{"formula": "Zn3Co2Fe12O24", "sg": "Imm2", "xc": "r2SCAN+U", "first-neighbor distance r(Co–O) [angstrom]": 1.85, "first-neighbor distance r(Fe–O) [angstrom]": 1.88, "first-neighbor distance r(Zn–O) [angstrom]": 1.97}